Compound & Symmetry & Case & experiment & Theory & Remark & Result \\
\hline
tetragonal RuSn$_2$ & I4/mcm & gold incorporated on the tin sublattice (Au$_\text{Sn}$), on 1 of 16 sublattice sites & - & optB88-vdW & - & electronic density of states near the Fermi level (within about 0.4 eV) 0.653 states/eV per atom \\
Mg6Se4TeS & Cm & - & - & r2SCAN meta-GGA & - & average electron effective mass 0.23 mₑ \\
Ni2Zr2Ge3 & Cmcm & - & - & DFT (PBEsol) & - & Θ$_D$ (elastic) 415.5 K \\
V5RuFe4 & P4/mmm & - & - & r2SCAN meta-GGA & doubtful & lowest q = 0 optical phonon frequency ν$_{opt}$ (minus sign if imaginary) 78.68 cm⁻¹ \\
trigonal Al$_2$C & P$\bar{3}$m1 & (11$\bar{2}$0) surface plane, 6.2-Å-thick slab & - & r2SCAN meta-GGA & - & work function Φ 4.5 eV \\
LaFeCN & P4/nmm & - & - & r2SCAN meta-GGA & - & V/N 12 Å^3/atom \\
orthorhombic La$_2$NiZn$_3$ & Pmm2 & - & - & DFT (PBEsol) & - & electronic density of states near the Fermi level (within about 0.4 eV) 0.812 states/eV per atom \\
orthorhombic Cu$_2$ZnSiS$_2$Te$_2$ & Fmm2 & - & - & r2SCAN meta-GGA & - & calculated largest spacing between adjacent energy levels near the Fermi level 0.417 eV; calculated energy of the lowest unoccupied state relative to the highest occupied state 0.417 eV \\
InAl3AsSb3 & P1 & P substituting for As, 1 in 4 & - & HSE06 hybrid DFT & - & substitution energy E$_{sub}$ 0.0 eV \\
monoclinic ZrSn$_2$SSe$_5$ & Cm & two-dimensional crystal, 1-layer & - & HSE06+D3 & - & electron affinity 5.3 eV \\
MnFe2Pt2Ni5 & C2/m & - & - & DFT (PBEsol) & - & cell length a 7.995 Å; b lattice parameter 3.655 Å; lattice parameter c 8.131 Å \\
tetragonal Ti$_2$TaSn & P4$_2$/mmc & neutral vacancy on the tin sublattice (V$_\text{Sn}$), 32 atoms per supercell, pure elements as reference & - & r2SCAN meta-GGA & - & E$_f$ 4.5 eV \\
orthorhombic Au$_2$Al & Cmc2$_1$ & - & Au2Al (phase not stated): band gap 0 eV (metallic, no gap) & HISS & - & calculated energy band gap 0.0 eV \\
orthorhombic ordered CuGa$_{0.5}$Al$_{0.5}$O$_2$ & Imm2 & lead incorporated on the copper sublattice (Pb$_\text{Cu}$) (site 2 of 3), on 1 of 8 sublattice sites & - & DFT (PBEsol) & - & substitution energy E$_{sub}$ 1.2 eV \\
tetragonal Fe$_2$CoPd$_3$ & P4/mmm & (101) surface plane, 10.3-Å-thick slab & - & HSE06 hybrid DFT & doubtful: it includes the strain energy of another functional's geometry & E$_{surf}$ 1.6 J/m^2 \\
trigonal AuCu$_2$Sn$_3$ & P$\bar{3}$m1 & (10$\bar{1}$0) surface plane, 7.3-Å-thick slab & - & HSE06 hybrid DFT & - & calculated energy band gap 0.0 eV \\